{"compound": "C7H10O5", "space_group": "P1, No. 1", "method": "HSE06+BSE", "binding energy E_bind of the lowest momentum-direct exciton [eV]": 3.856, "lowest bright exciton energy [eV]": 4.806, "refractive index at 589 nm including excitonic effects": 1.654}
{"compound": "N", "space_group": "C2/c, No. 15", "system": "under 4 GPa", "method": "HSE06+BSE", "binding energy E_bind of the lowest momentum-direct exciton [eV]": 4.897, "lowest bright exciton energy [eV]": 7.462, "refractive index at 589 nm including excitonic effects": 1.519, "expt.": "N2 (solid) at ambient pressure: refractive index 1.22 (at 488 nm, 60 K)"}
{"compound": "C6H4F8N2O6", "space_group": "P-1", "system": "-1.5% uniaxial strain along [100], other dimensions held", "method": "HSE06+BSE", "binding energy E_bind of the lowest momentum-direct exciton [eV]": 5.238, "lowest bright exciton energy [eV]": 3.885}
{"compound": "SrCaCr2O8", "space_group": "I-4m2, No. 119", "method": "HSE06+BSE", "binding energy E_bind of the lowest momentum-direct exciton [eV]": 2.429, "lowest bright exciton energy [eV]": 2.157}
{"compound": "CsTaAs2O8", "space_group": "C2/m, No. 12", "method": "HSE06+BSE", "binding energy E_bind of the lowest momentum-direct exciton [eV]": 1.184, "lowest bright exciton energy [eV]": 3.971, "refractive index at 589 nm including excitonic effects": 1.839}
{"compound": "C2H9N4O4As", "space_group": "Cc", "system": "at 1 GPa", "method": "HSE06+BSE", "binding energy E_bind of the lowest momentum-direct exciton [eV]": 2.413, "lowest bright exciton energy [eV]": 4.931, "refractive index at 589 nm including excitonic effects": 1.787}
{"compound": "Nb2O5", "space_group": "C2/m", "method": "HSE06+BSE", "remark": "doubtful: a label or description may not fit the structure that was computed", "binding energy E_bind of the lowest momentum-direct exciton [eV]": 0.660}
{"compound": "WMoS3Se", "system": "free-standing 2D crystal, uniaxially strained in-plane by -2%, normal to a shortest lattice vector", "method": "G0W0+BSE", "binding energy E_bind of the lowest momentum-direct exciton [eV]": 0.571, "lowest bright exciton energy [eV]": 2.105}
{"compound": "rhombohedral LaOF", "method": "G0W0+BSE", "remark": "doubtful", "binding energy E_bind of the lowest momentum-direct exciton [eV]": 1.021, "refractive index at 589 nm including excitonic effects": 1.837}
{"compound": "Rn", "space_group": "Im-3m, No. 229", "method": "HSE06+BSE", "binding energy E_bind of the lowest momentum-direct exciton [eV]": 1.111, "lowest bright exciton energy [eV]": 4.953, "refractive index at 589 nm including excitonic effects": 1.715}
{"compound": "MgInH5", "space_group": "Immm, No. 71", "method": "HSE06+BSE", "binding energy E_bind of the lowest momentum-direct exciton [eV]": 0.577, "R(589 nm) [%]": 17.14, "refractive index at 589 nm": 2.413}
{"compound": "ferroelectric LiTaO3", "system": "sheared by +1.12% between the [0001] and [11-20] axes", "method": "HSE06+BSE", "binding energy E_bind of the lowest momentum-direct exciton [eV]": 0.525, "refractive index at 589 nm including excitonic effects": 2.294, "expt.": "unstrained LiTaO3 (R3c): refractive index 2.176 (single crystal, n0)"}
{"compound": "Cs2NaFeF6", "space_group": "Fm-3m", "method": "G0W0+BSE", "binding energy E_bind of the lowest momentum-direct exciton [eV]": 3.488, "lowest bright exciton energy [eV]": 5.155, "refractive index at 589 nm including excitonic effects": 1.496}
{"compound": "CdGeMg2O4", "space_group": "Pmm2", "method": "HSE06+BSE", "binding energy E_bind of the lowest momentum-direct exciton [eV]": 0.377, "lowest bright exciton energy [eV]": 1.542, "photon energy at which the absorption coefficient reaches 10 μm⁻¹ [eV]": 1.473}
{"compound": "C6H11NO5", "space_group": "P1, No. 1", "system": "under uniaxial strain of +1.5% in the [010] direction, other dimensions fixed", "method": "HSE06+BSE", "binding energy E_bind of the lowest momentum-direct exciton [eV]": 3.232, "lowest bright exciton energy [eV]": 5.929, "refractive index at 589 nm including excitonic effects": 1.651}
{"compound": "CdHfF6", "space_group": "P4/mmm, No. 123", "system": "P4/mmm chemical order, 67% hetero-pairs", "method": "HSE06+BSE", "binding energy E_bind of the lowest momentum-direct exciton [eV]": 2.215, "lowest bright exciton energy [eV]": 5.134, "photon energy at which the absorption coefficient reaches 10 μm⁻¹ [eV]": 5.018, "R(589 nm) [%]": 4.197, "refractive index at 589 nm": 1.515}
{"compound": "SeO2", "space_group": "Pmc21, No. 26", "system": "under 4 GPa", "method": "HSE06+BSE", "binding energy E_bind of the lowest momentum-direct exciton [eV]": 0.923, "lowest bright exciton energy [eV]": 4.604, "refractive index at 589 nm including excitonic effects": 2.219, "expt.": "SeO2 (P42/mbc) at ambient pressure: refractive index 1.76 (at 589 nm)"}
{"compound": "thortveitite-type Mg2As2O7", "system": "under uniaxial strain of +2% in the [010] direction, other dimensions fixed", "method": "HSE06+BSE", "binding energy E_bind of the lowest momentum-direct exciton [eV]": 0.764, "lowest bright exciton energy [eV]": 4.503, "photon energy at which the absorption coefficient reaches 10 μm⁻¹ [eV]": 4.381, "R(589 nm) [%]": 8.672, "refractive index at 589 nm": 1.835}
{"compound": "CaMgO4", "space_group": "R-3, No. 148", "system": "P-1 chemical order, 50% hetero-pairs", "method": "HSE06+BSE", "binding energy E_bind of the lowest momentum-direct exciton [eV]": 2.366, "lowest bright exciton energy [eV]": 3.271, "refractive index at 589 nm including excitonic effects": 1.767}
{"compound": "Pb3F4Br2", "space_group": "P-3m1, No. 164", "method": "HSE06+BSE", "binding energy E_bind of the lowest momentum-direct exciton [eV]": 0.685, "lowest bright exciton energy [eV]": 3.869, "refractive index at 589 nm including excitonic effects": 2.151}
{"compound": "C2H6N10S2", "space_group": "P-1, No. 2", "system": "(001)-plane biaxial strain: +1%, cell clamped out of plane", "method": "HSE06+BSE", "binding energy E_bind of the lowest momentum-direct exciton [eV]": 1.368, "lowest bright exciton energy [eV]": 2.156}
{"compound": "C14H24Si2", "space_group": "C2/m, No. 12", "system": "under 1 GPa", "method": "HSE06+BSE", "binding energy E_bind of the lowest momentum-direct exciton [eV]": 2.253, "refractive index at 589 nm including excitonic effects": 1.792}
{"compound": "ZrMo2O8", "space_group": "P-3m1, No. 164", "system": "under 3 GPa", "method": "HSE06+BSE", "binding energy E_bind of the lowest momentum-direct exciton [eV]": 0.939, "lowest bright exciton energy [eV]": 3.685, "refractive index at 589 nm including excitonic effects": 2.322}
{"compound": "C5H3ClN2O2", "space_group": "P1, No. 1", "method": "HSE06+BSE", "binding energy E_bind of the lowest momentum-direct exciton [eV]": 3.157, "lowest bright exciton energy [eV]": 2.607}
{"compound": "C2H12Ga2N2", "space_group": "P21/c, No. 14", "system": "sheared by +0.75% between the [001] and [010] axes", "method": "HSE06+BSE", "binding energy E_bind of the lowest momentum-direct exciton [eV]": 1.280, "lowest bright exciton energy [eV]": 4.969, "refractive index at 589 nm including excitonic effects": 1.831}
{"compound": "Kr", "space_group": "Fm-3m", "system": "at 3 GPa", "method": "HSE06+BSE", "binding energy E_bind of the lowest momentum-direct exciton [eV]": 1.066, "lowest bright exciton energy [eV]": 7.874, "refractive index at 589 nm including excitonic effects": 1.661, "expt.": "Kr (solid, Fm-3m) at ambient pressure: exciton binding energy 1.5 eV (Frenkel exciton, gap minus lowest exciton energy), refractive index 1.367 (at 589 nm, 67 K)"}
{"compound": "Li5AgS4", "space_group": "C2/m, No. 12", "method": "HSE06+BSE", "binding energy E_bind of the lowest momentum-direct exciton [eV]": 0.441}
{"compound": "karrooite (MgTi2O5)", "space_group": "Cmcm", "method": "HSE06+BSE", "binding energy E_bind of the lowest momentum-direct exciton [eV]": 0.729, "lowest bright exciton energy [eV]": 4.012, "refractive index at 589 nm including excitonic effects": 2.245, "expt.": "refractive index 2.19 (at 589 nm, middle principal value)"}
{"compound": "RbCuF6", "space_group": "R-3", "method": "G0W0+BSE", "binding energy E_bind of the lowest momentum-direct exciton [eV]": 3.817, "lowest bright exciton energy [eV]": 2.144}
{"compound": "SiCl3", "space_group": "R-3", "system": "+2.25% shear strain between [1-100] and [11-20]", "method": "HSE06+BSE", "binding energy E_bind of the lowest momentum-direct exciton [eV]": 2.078, "lowest bright exciton energy [eV]": 4.442, "refractive index at 589 nm including excitonic effects": 1.755}
{"compound": "InGaWO6", "space_group": "P-31c", "system": "-1% uniaxial strain along [0001]", "method": "HSE06+BSE", "binding energy E_bind of the lowest momentum-direct exciton [eV]": 0.629, "lowest bright exciton energy [eV]": 3.734, "refractive index at 589 nm including excitonic effects": 2.387}
{"compound": "ScAl6GaN8", "space_group": "P3m1, No. 156", "system": "under uniaxial strain of +3.6% in the [0001] direction, other dimensions fixed", "method": "HSE06+BSE", "binding energy E_bind of the lowest momentum-direct exciton [eV]": 0.608, "lowest bright exciton energy [eV]": 3.588, "R(589 nm) [%]": 15.18, "refractive index at 589 nm": 2.277}